crystal, system, method, remark, result
N-Ga3 dangling bond near the polar Al0.25Ga0.75N/Si3N4 interfaces, 1.0 Å into the Al0.25Ga0.75N from its (000-1) nitrogen-face interface with Si3N4 (interface 2), HSE06, one site in one model; this method failed its lab check on Si and SiC, "E_t − E_v (0/-1), Al0.25Ga0.75N 1.59 eV; depth of the (0/-1) level below the Al0.25Ga0.75N conduction band minimum 2.13 eV; defect level (0/-1) above E_V of a-Si3N4 1.11 eV; E_CBM(a-Si3N4) − ε(0/-1) 3.34 eV"
interface-adjacent H interstitial in the Al2O3/Al0.25Ga0.75N(0001) heterostructure, "5.0 Å into the Al0.25Ga0.75N from interface 2, the N face, (000-1), of Al0.25Ga0.75N against Al2O3, bonded to 1 Ga + 1 N at charge +1, bonded to 1 Al + 2 Ga at charge -1", r²SCAN, one site in one model; one charge is only metastable; the same calculation in HSE06 missed its lab check, "E_t − E_v (+1/0), Al0.25Ga0.75N 3.07 eV"
Ga dangling bond (backed by three N) with Si in place of the Ga near the interface of SiO2 on the polar faces of Al0.25Ga0.75N, "0.6 Å into Al0.25Ga0.75N from its metal-face (0001) plane, which forms interface 1 with SiO2", HSE06, one site in one model; its depth differs with its charge; this method missed its lab check, "E_t − E_v (+2/+1), Al0.25Ga0.75N 2.27 eV"